DFT results

| crystal | space group | case | method | remark | result | observed |
|---|---|---|---|---|---|---|
| HfNiSi$_2$ | Pmn2$_1$, orthorhombic | - | PBEsol | - | volume 13.8 Å³ per atom | - |
| Ba$_3$HfPb$_2$O$_9$ | P4/mmm, tetragonal | V$_\text{O}^{0}$ defect (site 4 of 4), 30-atom simulation cell, with respect to the elemental phases | PBEsol | doubtful: two programs disagree under PBEsol | defect formation energy 3.73 eV | - |
| V2NbTa2C5 | Immm | - | SevenNet-l3i5 (machine-learned potential) | - | lowest optical phonon at the zone centre (negative if imaginary) 89.83 cm⁻¹ | - |
| Ni$_3$IrGe$_2$Si$_2$ | I4mm, tetragonal | - | r²SCAN | - | energy of formation -0.30 eV per atom | - |
| PtAuSn$_8$ | C222, orthorhombic | (0 1 0)-oriented surface, 17.6-Å-thick slab | PBE | - | surface energy 0.34 J/m² | - |
| SnPbGe$_2$Bi$_4$Te$_{10}$ | P1, triclinic | - | PET-OMAD-S (machine-learned potential) | - | transverse speed of sound in a polycrystal 1.500 km/s; elastic Debye temperature 155.6 K | - |
| tetragonal HfO$_2$ | - | (1 0 0)-oriented surface, 3.6-Å-thick slab | LDA | doubtful: it includes the strain energy of another functional's geometry | surface energy 1.23 J/m² | - |
| TaNb2N3 | P-6m2 | Sb substituting for Nb, 1 in 8 | r²SCAN | - | density of states within about 0.4 eV of the Fermi level 0.120 states/eV per atom | - |
| Zn$_4$Se$_2$STe | Pm, monoclinic | - | PET-MAD-S 1.6 (machine-learned potential) | - | bulk modulus 59 GPa | - |
| orthorhombic tridymite (SiO$_2$) | C222$_1$, orthorhombic | (1 1 0)-oriented surface, 13.1-Å-thick slab | PBE | - | electron affinity 4.43 eV | SiO2 (amorphous): electron affinity = 0.9 eV (300 K, approximate) |
| NbReSi | P-62m, hexagonal | - | AM05 | - | density of states within about 0.2 eV of the Fermi level 0.706 states/eV per atom | - |
| ScAlN$_2$ | - | thin (11-20)-oriented layer, ~9 Å thick ({110} of the parent cubic lattice) | PW91 | - | theoretical smallest direct gap 1.433 eV | - |
| MgZnO$_2$ | P3m1, trigonal | (11-20)-oriented surface, 8.2-Å-thick slab | HSE06 | - | electron affinity 3.00 eV | - |
| CuPt-ordered InGaSb$_2$ | - | (11-20)-oriented surface, 4.4-Å-thick slab | LDA | - | ionization potential 5.01 eV | - |
| L12 Ag3In | Pm-3m | - | PBEsol | doubtful: the k-mesh, or the interpolation on it, may be too coarse | density of states within about 0.4 eV of the Fermi level 0.298 states/eV per atom | - |
| Mn$_2$SiGe | P2$_1$, monoclinic | (0 0 1)-oriented surface, 13.8-Å-thick slab | SevenNet-l3i5 (machine-learned potential) | - | surface energy 1.65 J/m² | - |
| graphite (C) | P6$_3$/mmc, hexagonal | - | r2SCAN+rVV10 | - | lowest optical phonon at the zone centre (negative if imaginary) 46.52 cm⁻¹ | - |
| A15 Zr$_3$Au | Pm-3n, cubic | Ag$_\text{Au}$ defect, on 1 of 8 sublattice sites | PBEsol | - | substitution energy 1.35 eV | - |
| TaNbCN | P3m1, trigonal | V$_\text{C}^{0}$ defect (next to 6 Ta), calculated in a cell of 32 atoms | PBEsol | - | density of states within about 0.4 eV of the Fermi level 0.401 states/eV per atom | - |
| Sc$_2$BC$_2$ | - | thin (110)-oriented layer, approximately 9 Å thick | PBEsol | - | work function 3.37 eV | - |
| InAlO3 | Imma | - | PBE | - | energy of formation -2.20 eV per atom | - |
| Si$_3$GeSn$_2$ | Imm2, orthorhombic | (1 0 0)-oriented surface, slab thickness 8.2 Å, H-passivated | PBE | - | theoretical band gap 0.94 eV | - |
| Al$_3$P$_2$As | P3m1, trigonal | - | LDA | - | theoretical band gap 1.31 eV | - |
| MgPt$_2$Al | P2$_1$, monoclinic | (0 0 1)-oriented surface, 14.9-Å-thick slab | rev-vdW-DF2 | doubtful: it includes the strain energy of another functional's geometry | surface energy 1.33 J/m² | - |